Simulation summary

CoNiSi4 [R-3m], (10-10) surface, 5.4 Å film
functional: PBEsol
surface energy: 2.01 J/m²

MgAg [R-3m], (10-10) surface, 6.1 Å film
functional: EAM (force field)
surface energy: 0.70 J/m²

alpha-cristobalite SiO2, (001) surface, 10.3 Å thick
functional: PBE
remark: doubtful: it includes the strain energy of another functional's geometry
surface energy: 1.96 J/m²
observed: SiO2 (amorphous): mean surface energy = 0.26 J/m² (296 K, total surface energy, anhydrous, heat of solution)

C49-TiSi2, (001) surface, 7.1 Å thick
functional: r2SCAN
remark: doubtful: it includes the strain energy of another functional's geometry
surface energy: 1.69 J/m²